At the r²SCAN level, YKO2 in P63/mmc shows a ΔHf of -3.1 eV/atom.